Relaxed structures from a DFT study of the ligand transfer F* + TiCl4 → Cl* + TiFCl3, which hands Cl to the added Zr atom (originally bonded to 6 F) on β-ZrF4(100) with one added ZrF4 unit

They can include metastable forms and reference structures, such as a clean host or a free molecule. Learned potentials proposed many of the starting structures, and made any amorphous part.

A slab (Cl4F132TiZr33), relaxed in r2SCAN+rVV10 with the first 54 atoms held:
170
Lattice="12.5928 0 0 3.1541 12.1914 0 0 0 32.5" pbc="T T F"
F 8.293 0.229 6.013
F 3.203 1.425 6
F 3.574 6.325 6.014
F 11.076 7.521 6
F 10.513 4.226 6.604
F 6.764 6.041 6.618
F 5.794 10.322 6.604
F 14.638 12.137 6.618
F 1.495 4.386 6.896
F 9.369 10.482 6.896
F 5.878 0.895 7.079
F 13.751 6.991 7.079
F 4.005 3.724 7.285
F 11.879 9.819 7.285
Zr 4.113 1.719 7.613
Zr 2.83 5.574 7.57
Zr 11.987 7.815 7.613
Zr 10.704 11.67 7.57
F 10.845 2.102 8.087
F 6.126 8.197 8.088
F 8.74 5.354 8.188
F 4.021 11.45 8.188
F 11.486 5.972 8.32
F 6.767 12.068 8.32
F 4.787 5.819 8.4
F 12.66 11.915 8.4
Zr 11.532 0.152 8.48
Zr 10.416 4.125 8.471
Zr 6.812 6.248 8.48
Zr 5.697 10.221 8.471
F 7.436 0.999 9.049
F 2.662 2.151 9
F 2.717 7.094 9.049
F 10.536 8.247 9.001
F 0.376 1.393 9.327
F 5.309 2.244 9.284
F 8.855 3.015 9.265
F 12.305 3.808 9.312
F 6.688 4.335 9.289
F 8.249 7.488 9.327
F 13.182 8.34 9.285
F 4.135 9.111 9.265
F 7.586 9.904 9.312
F 14.561 10.431 9.289
F 2.225 4.56 9.396
F 10.1 10.656 9.396
F 10.72 0.757 10.428
Zr 7.088 2.545 10.386
Zr 1.327 2.974 10.4
F 10.132 5.055 10.414
F 6.001 6.853 10.428
Zr 2.369 8.641 10.386
Zr 9.201 9.069 10.4
F 5.413 11.15 10.414
F 14.058 7.058 11.447
F 11.014 9.451 11.425
F 6.199 0.97 11.459
F 1.839 1.193 11.456
F 8.642 1.631 11.478
F 3.093 3.355 11.493
F 8.035 4.039 11.452
F 9.724 7.303 11.456
F 3.914 7.727 11.497
F 3.314 10.138 11.477
F 8.691 10.737 11.547
F 12.291 2.458 11.565
F 5.619 3.482 11.56
F 13.401 4.644 11.556
F 7.563 8.555 11.565
F 13.503 9.573 11.554
Zr 9.38 5.386 12.326
F 7.493 6.182 12.305
F 12.223 0.094 12.361
Zr 10.615 1.467 12.368
F 10.303 3.487 12.365
Zr 5.878 7.557 12.367
F 5.584 9.587 12.385
Zr 4.67 11.488 12.357
F 5.094 5.691 12.802
F 11.386 5.684 12.798
F 6.677 11.797 12.78
F 12.988 11.778 12.767
Zr 12.162 9.914 13.121
F 10.593 11.322 13.074
F 4.608 1.786 13.192
Zr 4.293 3.805 13.179
F 2.694 5.191 13.173
Zr 13.401 5.985 13.176
F 12.447 7.883 13.201
Zr 8.693 12.097 13.174
F 9.285 1.793 13.944
F 2.179 7.414 13.916
F 10.435 9 13.857
F 1.497 0.623 13.996
F 6.906 1.253 14.033
F 2.619 2.819 14.009
F 8.619 4.326 13.975
F 9.339 6.718 13.957
F 4.601 7.939 14.013
F 7.11 7.892 14.048
F 8.342 10.192 14.018
F 11.811 1.856 14.089
F 6.239 3.634 14.063
F 13.079 4.06 14.064
F 14.027 9.759 14.087
F 3.924 10.404 14.056
Zr 7.848 2.752 15.132
F 4.168 4.483 15.123
Zr 8.867 8.413 15.062
Zr 3.056 8.835 15.142
F 11.942 10.717 15.124
F 4.93 0.215 15.163
Zr 0.973 2.299 15.18
F 12.816 6.268 15.158
F 10.753 7.583 15.842
F 9.656 3.192 16.003
F 3.48 6.92 16.089
F 8.339 0.893 16.188
F 2.718 1.429 16.228
F 7.298 9.235 16.157
F 0.274 0.708 16.312
F 6.152 2.31 16.307
F 1.927 3.824 16.282
F 13.981 8.249 16.255
F 9.737 9.915 16.253
F 15.138 10.459 16.345
F 7.51 4.397 16.413
F 4.693 9.046 16.429
F 12.176 3.105 16.479
F 8.334 6.995 16.459
Zr 3.365 5.118 17.048
Zr 12.363 7.187 17.048
Zr 11.223 11.169 17.009
Zr 4.586 1.205 17.084
F 5.43 5.506 17.116
F 11.551 5.365 17.346
F 12.074 9.276 17.255
F 6.984 11.483 17.339
F 6.363 0.04 17.415
F 14.073 5.98 17.384
F 4.095 3.2 17.469
Zr 6.106 9.703 17.844
F 4.602 11.098 17.785
F 13.028 11.583 17.751
Zr 10.572 3.468 17.915
F 11.081 1.456 18.019
Zr 7.31 5.819 17.958
F 6.248 7.626 18.029
Zr 15.248 11.838 18.023
F 9.231 5.103 18.153
F 10.657 7.545 18.337
F 8.915 2.649 18.477
F 8.123 9.536 18.607
F 10.489 10.414 18.822
F 3.516 5.412 18.904
F 4.551 1.16 18.963
F 13.052 7.442 19.067
F 0.44 0.603 19.355
F 6.729 4.803 19.419
F 8.3 7.121 19.379
Cl 14.863 9.957 19.457
F 11.46 3.749 19.563
Zr 9.615 8.687 19.73
F 5.723 9.625 19.684
F 11.557 8.906 20.456
Ti 12.626 7.277 20.918
Cl 13.659 5.377 21.079
Cl 10.532 6.486 21.294
F 8.923 9.269 21.373
Cl 13.52 8.339 22.576

A slab (Cl4F132TiZr33), relaxed in r2SCAN+rVV10 with the first 54 atoms held:
170
Lattice="12.5928 0 0 3.1541 12.1914 0 0 0 32.5" pbc="T T F"
F 8.293 0.229 6.013
F 3.203 1.425 6
F 3.574 6.325 6.014
F 11.076 7.521 6
F 10.513 4.226 6.604
F 6.764 6.041 6.618
F 5.794 10.322 6.604
F 14.638 12.137 6.617
F 1.495 4.386 6.896
F 9.369 10.482 6.896
F 5.878 0.895 7.079
F 13.751 6.991 7.079
F 4.005 3.724 7.285
F 11.879 9.819 7.285
Zr 4.113 1.719 7.613
Zr 2.83 5.574 7.57
Zr 11.987 7.815 7.613
Zr 10.704 11.67 7.57
F 10.845 2.102 8.087
F 6.126 8.197 8.088
F 8.74 5.354 8.188
F 4.021 11.45 8.188
F 11.486 5.972 8.32
F 6.767 12.068 8.32
F 4.787 5.819 8.4
F 12.66 11.915 8.4
Zr 11.532 0.152 8.48
Zr 10.416 4.125 8.471
Zr 6.812 6.248 8.48
Zr 5.697 10.221 8.471
F 7.436 0.999 9.049
F 2.662 2.151 9
F 2.717 7.094 9.049
F 10.536 8.247 9.001
F 0.376 1.393 9.327
F 5.309 2.244 9.284
F 8.855 3.015 9.265
F 12.305 3.808 9.312
F 6.688 4.335 9.289
F 8.249 7.488 9.327
F 13.182 8.34 9.285
F 4.135 9.111 9.265
F 7.586 9.904 9.312
F 14.561 10.431 9.289
F 2.225 4.56 9.396
F 10.1 10.656 9.396
F 10.72 0.757 10.428
Zr 7.088 2.545 10.386
Zr 1.327 2.974 10.4
F 10.132 5.055 10.414
F 6.001 6.853 10.428
Zr 2.369 8.641 10.386
Zr 9.201 9.069 10.4
F 5.413 11.15 10.414
F 14.068 7.048 11.429
F 11.007 9.433 11.429
F 6.184 0.987 11.461
F 1.844 1.195 11.459
F 8.639 1.621 11.484
F 3.102 3.366 11.486
F 5.615 3.493 11.55
F 8.038 4.022 11.469
F 9.712 7.3 11.451
F 3.924 7.739 11.508
F 3.322 10.138 11.478
F 8.67 10.749 11.521
F 12.293 2.452 11.57
F 13.413 4.628 11.574
F 7.552 8.558 11.553
F 13.516 9.583 11.564
Zr 9.382 5.387 12.329
F 7.492 6.167 12.291
F 12.231 0.095 12.354
Zr 10.612 1.467 12.364
F 10.304 3.482 12.362
Zr 5.888 7.557 12.366
F 5.587 9.596 12.416
Zr 4.674 11.484 12.353
F 5.085 5.701 12.814
F 11.387 5.681 12.774
F 6.679 11.813 12.775
F 13.003 11.783 12.764
F 10.592 11.326 12.986
F 12.449 7.893 13.149
Zr 12.157 9.928 13.125
F 4.624 1.795 13.23
Zr 4.3 3.808 13.172
F 2.683 5.187 13.225
Zr 13.387 5.996 13.187
Zr 8.7 12.09 13.168
F 2.204 7.451 13.839
F 2.586 2.808 13.944
F 9.361 6.745 13.941
F 10.482 9.014 13.916
F 1.497 0.601 14
F 6.923 1.228 14.047
F 9.301 1.801 13.968
F 6.277 3.639 14.027
F 8.672 4.342 14.011
F 4.632 7.949 14.041
F 7.13 7.868 14.017
F 8.362 10.168 13.969
F 11.811 1.831 14.099
F 13.044 4.052 14.082
F 13.989 9.761 14.144
F 3.885 10.399 14.076
Zr 0.984 2.302 15.138
Zr 7.857 2.762 15.137
F 4.184 4.41 15.131
F 12.803 6.317 15.115
Zr 8.872 8.41 15.082
Zr 3.046 8.79 15.114
F 11.898 10.882 15.06
F 4.936 0.177 15.161
F 3.503 6.891 16.035
F 10.62 7.619 15.952
F 7.164 9.256 16.04
F 9.626 3.153 16.121
F 8.275 0.947 16.248
F 2.721 1.439 16.168
F 14.039 8.21 16.246
F 9.689 10.024 16.186
F 0.308 0.675 16.313
F 6.12 2.31 16.277
F 1.926 3.785 16.258
F 7.468 4.385 16.406
F 8.196 6.983 16.414
F 15.069 10.436 16.409
F 12.162 3.053 16.499
F 4.613 9.111 16.512
Zr 3.353 5.112 17.049
F 12.115 9.389 17.036
Zr 11.183 11.195 16.991
Zr 4.569 1.207 17.053
F 5.419 5.56 17.114
Zr 12.366 7.246 17.176
F 6.829 11.501 17.247
F 14.061 5.91 17.332
F 11.467 5.418 17.353
F 6.297 0.025 17.461
F 4.088 3.194 17.475
F 13.105 11.745 17.625
Zr 6.16 9.682 17.807
Zr 15.174 11.786 17.922
Zr 10.711 3.46 17.989
Zr 7.31 5.793 17.975
F 6.203 7.657 18.144
F 4.495 11.053 18.117
F 9.153 4.848 18.205
F 8.174 9.427 18.253
F 10.653 7.778 18.433
F 11.768 1.493 18.475
F 9.331 2.276 18.591
F 13.15 7.707 18.827
F 10.658 10.405 18.807
F 4.428 1.115 18.921
F 3.507 5.404 18.896
F 8.421 7.019 19.227
F 6.647 4.765 19.392
F 11.564 3.945 19.598
F 14.891 10.956 19.578
Zr 9.486 8.796 19.814
F 6.162 9.864 19.755
F 8.705 10.585 20.517
F 7.951 8.448 21.147
Cl 11.088 8.47 21.466
Cl 3.186 0.038 21.599
Ti 7.135 10.195 21.796
Cl 5.401 9.1 22.565
Cl 8.377 10.359 23.57
